DFT results

crystal & space group & case & measured & method & net magnetic moment [μB/atom] \\
\hline
B1 Fe1 V1 & Pmma & - & - & GGA-PBE & 0.00 \\
Fe1 La1 O3 & R3m & - & Fe1 La1 O3 (orthorhombic perovskite, Pnma): saturation moment per atom = 0.0088 μB (single crystal, in a saturating field, weak ferromagnetic moment of canted antiferromagnet) & revTPSS & 0.00 \\
Fe3Co2Pt7 & P-4m2 & - & - & GGA-PBEsol & 1.24 \\
Re1 S3 Te1 W1 & P3m1 & - & - & LDA & 0.00 \\
Co1 Li4 O6 Te1 & C2 & - & - & PBE+U & 0.25 \\
As1 Cs2 Fe1 I1 & Ima2 & - & - & LDA & 0.41 \\
Cr2 Hf1 N3 & I4/mmm & using the HfTi2N3 cell parameters & - & GGA-PBEsol & 0.91 \\
PtNiCu3 & R3m & +1% biaxial strain in the (0001) plane & - & LDA & 0.07 \\
CaCl2-type VO2 & Pnnm & - & - & GGA-PBEsol & 0.33 \\
ordered CuCrP0.5As0.5 & P4mm & +5.4% shear deformation between [110] and [001] & - & revTPSS & 0.02 \\
Co2 Pt1 Si3 & P4/mmm & - & - & LDA & 0.03 \\
Mn1 Se2 Zn1 & Cm & - & - & LDA & 0.00 \\
Fe2 Ni1 Ru2 & I4mm & - & - & GGA-PBEsol & 0.95 \\
CoCl2 & - & sheet, +2.4% biaxial strain in its plane & - & GGA-PBEsol & 1.00 \\
Hf1 O8 V1 W2 & P-4m2 & using the HfTi2VO8 cell parameters & - & r²SCAN & 0.15 \\
Cr2 O5 Sr2 & Pbam & - & - & r²SCAN & 0.00 \\